DFT results

At the HSE06 (partly with r2SCAN force constants) + T-matrix and Boltzmann transport level, an interstitial Si atom (Si_i) in cubic BN (space group F-43m) (defects of charge +2 at 1 × 10²⁰ cm⁻³, no scattering by free electrons or holes) (remark: the same calculation in r2SCAN missed its lab check on dopants that give free carriers; the defect's scattering is probably a little low; from a small supercell, whose images affect the defect strongly) shows a mean defect-induced phonon scattering rate at 3 THz of 8.4 ns⁻¹, a mean defect-induced phonon scattering rate at 4 THz of 87 ns⁻¹, a mean defect-induced phonon scattering rate at 6 THz of 310 ns⁻¹, a mean defect-induced phonon scattering rate at 8 THz of 210 ns⁻¹, a mean defect-induced phonon scattering rate at 12 THz of 280 ns⁻¹ and a mean defect-induced phonon scattering rate at 16 THz of 240 ns⁻¹.
According to HSE06 (partly with r2SCAN force constants) + T-matrix and Boltzmann transport, C on Te's site in ZnTe (space group F-43m) (charge -2, no free-carrier scattering, 1e20 defects/cm³) (remark: the same calculation in r2SCAN missed its lab check on dopants that give free carriers; the defect's scattering is probably a little low) has a mean defect-induced phonon scattering rate at 0.5 THz of 0.17 ns⁻¹, a mean defect-induced phonon scattering rate at 1 THz of 2.7 ns⁻¹, a mean defect-induced phonon scattering rate at 1.5 THz of 30 ns⁻¹ and a mean defect-induced phonon scattering rate at 2 THz of 100 ns⁻¹.
At the PBEsol (partly with r2SCAN force constants) + T-matrix and Boltzmann transport level, Li at the Ga position (LiGa) in wurtzite GaN (neutral defect with 2 unpaired electrons, concentration 1 × 10²⁰ cm⁻³) (remark: the same calculation in r2SCAN missed its lab check; leaves out scattering by the defect's spin or reorientation; the change in the bonds probably reaches beyond the atoms calculated; from a small supercell, whose images affect the defect strongly; sensitive to a small gap between the defect's levels) shows a mean defect-induced phonon scattering rate at 1 THz of 0.33 ns⁻¹, a mean defect-induced phonon scattering rate at 1.5 THz of 1.6 ns⁻¹, a mean defect-induced phonon scattering rate at 2 THz of 4.7 ns⁻¹, a mean defect-induced phonon scattering rate at 3 THz of 22 ns⁻¹, a mean defect-induced phonon scattering rate at 4 THz of 69 ns⁻¹ and a mean defect-induced phonon scattering rate at 6 THz of 80 ns⁻¹.
At the PBEsol (partly with r2SCAN force constants) + T-matrix and Boltzmann transport level, an interstitial N atom (N_i) in bromellite (BeO) (defects of charge -1 at 1 × 10²⁰ cm⁻³, no scattering by free electrons or holes) (remark: the same calculation in r2SCAN missed its lab check on dopants that give free carriers; the defect's scattering is probably a little low) shows a mean defect-induced phonon scattering rate at 3 THz of 3.1 ns⁻¹, a mean defect-induced phonon scattering rate at 4 THz of 13 ns⁻¹, a mean defect-induced phonon scattering rate at 6 THz of 260 ns⁻¹, a mean defect-induced phonon scattering rate at 8 THz of 150 ns⁻¹, a mean defect-induced phonon scattering rate at 12 THz of 130 ns⁻¹ and a mean defect-induced phonon scattering rate at 16 THz of 110 ns⁻¹.
According to r2SCAN + T-matrix and Boltzmann transport, an interstitial Au atom (Au_i) in zinc-blende InP (space group F-43m) (defects of charge +1 at 1 × 10²⁰ cm⁻³, no scattering by free electrons or holes) (remark: this method missed its lab check on dopants that give free carriers; the defect's scattering is probably a little low) has a mean defect-induced phonon scattering rate at 0.5 THz of 0.35 ns⁻¹, a mean defect-induced phonon scattering rate at 1 THz of 190 ns⁻¹, a mean defect-induced phonon scattering rate at 1.5 THz of 74 ns⁻¹, a mean defect-induced phonon scattering rate at 2 THz of 76 ns⁻¹ and a mean defect-induced phonon scattering rate at 3 THz of 85 ns⁻¹.
According to PBEsol (partly with r2SCAN force constants) + T-matrix and Boltzmann transport, Cr at the Al position (CrAl) in alpha-Al2O3 (space group R-3c) (defect conc. 1E20/cm3, q = -1, 4 unpaired e⁻, excl. free-carrier scattering) (remark: the same calculation in r2SCAN missed its lab check on dopants that give free carriers; the defect's scattering is probably a little low; leaves out scattering by the defect's spin or reorientation; sensitive to a small gap between the defect's levels) has a mean defect-induced phonon scattering rate at 2 THz of 1.0 ns⁻¹, a mean defect-induced phonon scattering rate at 3 THz of 7.6 ns⁻¹, a mean defect-induced phonon scattering rate at 4 THz of 50 ns⁻¹, a mean defect-induced phonon scattering rate at 6 THz of 160 ns⁻¹, a mean defect-induced phonon scattering rate at 8 THz of 120 ns⁻¹ and a mean defect-induced phonon scattering rate at 12 THz of 120 ns⁻¹.
At the PBEsol (partly with r2SCAN force constants) + T-matrix and Boltzmann transport level, Mo at the Al position (MoAl) in cubic AlSb (defect conc. 1E20/cm3, q = +1, 2 unpaired e⁻, excl. free-carrier scattering) (remark: the same calculation in r2SCAN missed its lab check on dopants that give free carriers; the defect's scattering is probably a little low; leaves out scattering by the defect's spin or reorientation) shows a mean defect-induced phonon scattering rate at 0.5 THz of 0.12 ns⁻¹, a mean defect-induced phonon scattering rate at 1 THz of 2.8 ns⁻¹, a mean defect-induced phonon scattering rate at 1.5 THz of 73 ns⁻¹, a mean defect-induced phonon scattering rate at 2 THz of 53 ns⁻¹ and a mean defect-induced phonon scattering rate at 3 THz of 18 ns⁻¹.
At the PBEsol (partly with r2SCAN force constants) + T-matrix and Boltzmann transport level, vanadium at the Ga position in rhombohedral ZnInGaO4 (space group R3m) (ordered host, 1×10²⁰ defects per cm³ in charge state +2, excluding free-carrier scattering) (remark: the same calculation in r2SCAN missed its lab check on dopants that give free carriers; the defect's scattering is probably a little low; the real, disordered material conducts heat much less well) shows a mean defect-induced phonon scattering rate at 0.5 THz of 0.011 ns⁻¹.
At the HSE06 (partly with r2SCAN force constants) + T-matrix and Boltzmann transport level, Gd at the In position (GdIn) in zinc-blende InAs (charge state 0, 1×10²⁰ defects per cm³) (remark: the same calculation in r2SCAN missed its lab check) shows a mean defect-induced phonon scattering rate at 0.5 THz of 0.27 ns⁻¹, a mean defect-induced phonon scattering rate at 1 THz of 12 ns⁻¹, a mean defect-induced phonon scattering rate at 1.5 THz of 80 ns⁻¹ and a mean defect-induced phonon scattering rate at 2 THz of 30 ns⁻¹.
At the r2SCAN + T-matrix and Boltzmann transport level, Si on Zn's site in zinc-blende ZnSe (space group F-43m) (charge +2, no free-carrier scattering, 1e20 defects/cm³) (remark: this method missed its lab check on dopants that give free carriers; the defect's scattering is probably a little low) shows a mean defect-induced phonon scattering rate at 0.5 THz of 0.029 ns⁻¹, a mean defect-induced phonon scattering rate at 1 THz of 0.57 ns⁻¹, a mean defect-induced phonon scattering rate at 1.5 THz of 8.5 ns⁻¹, a mean defect-induced phonon scattering rate at 2 THz of 67 ns⁻¹ and a mean defect-induced phonon scattering rate at 3 THz of 79 ns⁻¹.
According to HSE06 (partly with r2SCAN force constants) + T-matrix and Boltzmann transport, an interstitial Co atom (Co_i) in zinc-blende GaAs (defect conc. 1E20/cm3, q = +1, 2 unpaired e⁻, excl. free-carrier scattering) (remark: the same calculation in r2SCAN missed its lab check on dopants that give free carriers; the defect's scattering is probably a little low; leaves out scattering by the defect's spin or reorientation) has a mean defect-induced phonon scattering rate at 0.5 THz of 0.011 ns⁻¹, a mean defect-induced phonon scattering rate at 1 THz of 0.23 ns⁻¹, a mean defect-induced phonon scattering rate at 1.5 THz of 2.0 ns⁻¹, a mean defect-induced phonon scattering rate at 2 THz of 12 ns⁻¹, a mean defect-induced phonon scattering rate at 3 THz of 22 ns⁻¹ and a mean defect-induced phonon scattering rate at 4 THz of 6.4 ns⁻¹.
At the HSE06 (partly with r2SCAN force constants) + T-matrix and Boltzmann transport level, an interstitial Zn atom (Zn_i) in corundum-type Ga2O3 (defects of charge +2 at 1 × 10²⁰ cm⁻³, no scattering by free electrons or holes) (remark: the same calculation in r2SCAN missed its lab check on dopants that give free carriers; the defect's scattering is probably a little low) shows a mean defect-induced phonon scattering rate at 1.5 THz of 5.8 ns⁻¹, a mean defect-induced phonon scattering rate at 2 THz of 21 ns⁻¹, a mean defect-induced phonon scattering rate at 3 THz of 200 ns⁻¹, a mean defect-induced phonon scattering rate at 4 THz of 140 ns⁻¹, a mean defect-induced phonon scattering rate at 6 THz of 120 ns⁻¹ and a mean defect-induced phonon scattering rate at 8 THz of 180 ns⁻¹.
At the PBEsol (partly with r2SCAN force constants) + T-matrix and Boltzmann transport level, N on O's site in bixbyite In2O3 (space group Ia-3) (charge -1, no free-carrier scattering, 1e20 defects/cm³) (remark: the same calculation in r2SCAN missed its lab check on dopants that give free carriers; the defect's scattering is probably a little low) shows a mean defect-induced phonon scattering rate at 0.5 THz of 0.0036 ns⁻¹, a mean defect-induced phonon scattering rate at 1 THz of 0.057 ns⁻¹, a mean defect-induced phonon scattering rate at 1.5 THz of 0.30 ns⁻¹, a mean defect-induced phonon scattering rate at 2 THz of 1.1 ns⁻¹, a mean defect-induced phonon scattering rate at 3 THz of 6.2 ns⁻¹ and a mean defect-induced phonon scattering rate at 4 THz of 11 ns⁻¹.
According to HSE06 (partly with r2SCAN force constants) + T-matrix and Boltzmann transport, an interstitial As atom (As_i) in zinc-blende BP (defects of charge +1 at 1 × 10²⁰ cm⁻³, no scattering by free electrons or holes) (remark: the same calculation in r2SCAN missed its lab check on dopants that give free carriers; from a small supercell, whose images affect the defect strongly) has a mean defect-induced phonon scattering rate at 1.5 THz of 0.58 ns⁻¹, a mean defect-induced phonon scattering rate at 2 THz of 2.7 ns⁻¹, a mean defect-induced phonon scattering rate at 3 THz of 240 ns⁻¹, a mean defect-induced phonon scattering rate at 4 THz of 240 ns⁻¹, a mean defect-induced phonon scattering rate at 6 THz of 150 ns⁻¹ and a mean defect-induced phonon scattering rate at 8 THz of 140 ns⁻¹.
At the PBEsol (partly with r2SCAN force constants) + T-matrix and Boltzmann transport level, a Mn substitutional (MnGe) in diamond-cubic Ge (space group Fd-3m) (neutral defect with 3 unpaired electrons, concentration 1 × 10²⁰ cm⁻³) (remark: the same calculation in r2SCAN missed its lab check; leaves out scattering by the defect's spin or reorientation; from a small supercell, whose images affect the defect strongly; the host's gap nearly or wholly closes in this functional) shows a mean defect-induced phonon scattering rate at 0.5 THz of 0.43 ns⁻¹, a mean defect-induced phonon scattering rate at 1 THz of 15 ns⁻¹, a mean defect-induced phonon scattering rate at 1.5 THz of 140 ns⁻¹, a mean defect-induced phonon scattering rate at 2 THz of 91 ns⁻¹, a mean defect-induced phonon scattering rate at 3 THz of 72 ns⁻¹ and a mean defect-induced phonon scattering rate at 4 THz of 10 ns⁻¹.
According to r2SCAN + T-matrix and Boltzmann transport, Fe at the Al position (FeAl) in cubic AlP (neutral defect with 5 unpaired electrons, concentration 1 × 10²⁰ cm⁻³) (remark: this method missed its lab check; leaves out scattering by the defect's spin or reorientation) has a mean defect-induced phonon scattering rate at 1 THz of 0.081 ns⁻¹, a mean defect-induced phonon scattering rate at 1.5 THz of 0.49 ns⁻¹, a mean defect-induced phonon scattering rate at 2 THz of 2.0 ns⁻¹, a mean defect-induced phonon scattering rate at 3 THz of 37 ns⁻¹, a mean defect-induced phonon scattering rate at 4 THz of 76 ns⁻¹ and a mean defect-induced phonon scattering rate at 6 THz of 60 ns⁻¹.
According to PBEsol (partly with r2SCAN force constants) + T-matrix and Boltzmann transport, Mn on Si's site in 4H-SiC (space group P63mc) (4H polytype, quasi-cubic (k) Si site, charge -1, 4 unpaired electrons, no free-carrier scattering, 1e20 defects/cm³) (remark: the same calculation in r2SCAN missed its lab check on dopants that give free carriers; the defect's scattering is probably a little low; leaves out scattering by the defect's spin or reorientation; rough, as its electronic state depends on the k-points; rough, as an atom is too loosely held to be harmonic; sensitive to a small gap between the defect's levels) has a mean defect-induced phonon scattering rate at 2 THz of 38 ns⁻¹, a mean defect-induced phonon scattering rate at 3 THz of 33 ns⁻¹, a mean defect-induced phonon scattering rate at 4 THz of 46 ns⁻¹, a mean defect-induced phonon scattering rate at 6 THz of 200 ns⁻¹, a mean defect-induced phonon scattering rate at 8 THz of 170 ns⁻¹ and a mean defect-induced phonon scattering rate at 12 THz of 130 ns⁻¹.
At the HSE06 (partly with r2SCAN force constants) + T-matrix and Boltzmann transport level, an interstitial C atom (C_i) in zinc-blende GaP (q = +1, S = 1/2, n_def = 1 × 10²⁰ cm⁻³, no scattering by free electrons or holes) (remark: the same calculation in r2SCAN missed its lab check on dopants that give free carriers; the defect's scattering is probably a little low; leaves out scattering by the defect's spin or reorientation; from a small supercell, whose images affect the defect strongly) shows a mean defect-induced phonon scattering rate at 0.5 THz of 0.039 ns⁻¹, a mean defect-induced phonon scattering rate at 1 THz of 0.77 ns⁻¹, a mean defect-induced phonon scattering rate at 1.5 THz of 6.1 ns⁻¹, a mean defect-induced phonon scattering rate at 2 THz of 46 ns⁻¹ and a mean defect-induced phonon scattering rate at 3 THz of 63 ns⁻¹.
At the HSE06 (partly with r2SCAN force constants) + T-matrix and Boltzmann transport level, Sr at the Zn position (SrZn) in B4 ZnO (charge state 0, 1×10²⁰ defects per cm³) (remark: the same calculation in r2SCAN missed its lab check; the longest shear waves are probably too slow) shows a mean defect-induced phonon scattering rate at 0.5 THz of 0.088 ns⁻¹ and a mean defect-induced phonon scattering rate at 1 THz of 1.6 ns⁻¹.
According to r2SCAN + T-matrix and Boltzmann transport, Ga at the Sn position (GaSn) in cassiterite (SnO2) (defects of charge +1 at 1 × 10²⁰ cm⁻³, no scattering by free electrons or holes) (remark: this method missed its lab check on dopants that give free carriers; the defect's scattering is probably a little low) has a mean defect-induced phonon scattering rate at 1.5 THz of 2.4 ns⁻¹, a mean defect-induced phonon scattering rate at 2 THz of 9.6 ns⁻¹, a mean defect-induced phonon scattering rate at 3 THz of 67 ns⁻¹, a mean defect-induced phonon scattering rate at 4 THz of 69 ns⁻¹, a mean defect-induced phonon scattering rate at 6 THz of 100 ns⁻¹ and a mean defect-induced phonon scattering rate at 8 THz of 99 ns⁻¹.